[r²SCAN] Sn7SSe3Te3 (Cm): ΔE_f = -0.3 eV atom⁻¹
[PBE] WSeTe, sheet, +1% biaxial strain in its plane: computed band gap = 1.2 eV
[CHGNet 0.3.0 (machine-learned potential)] SrTiO3 (Imma), uniaxial strain ε = -0.5% along [100]: E_strain = 0.206 meV/atom, longitudinal stress in uniaxial tension (+) or compression (−) = -1.085 GPa
[PBEsol] Ag3Cd (P63/mmc), +0.75% uniaxial strain along [0001]: atomic volume = 17 A^3/atom